DFT results

Calculations on W4Mo5Cr (P4/mmm) with r2SCAN yield a colour CIELAB (L*) of 81, a colour CIELAB (a*) of 1, a colour CIELAB (b*) of 0.00 and a colour CIELAB (C*) of 1.
Calculations on CoIrSb2 (P-3m1) with r2SCAN yield a colour CIELAB (L*) of 75, a colour CIELAB (a*) of 1, a colour CIELAB (b*) of 8 and a colour CIELAB (C*) of 8.
Calculations on Sr3PtAg (Cmmm) with r2SCAN yield a colour CIELAB (L*) of 77, a colour CIELAB (a*) of 1, a colour CIELAB (b*) of 17 and a colour CIELAB (C*) of 17.
Calculations on Zr3Pd12Al (P4/mmm) with r2SCAN yield a colour CIELAB (L*) of 84, a colour CIELAB (a*) of -1, a colour CIELAB (b*) of -1 and a colour CIELAB (C*) of 1.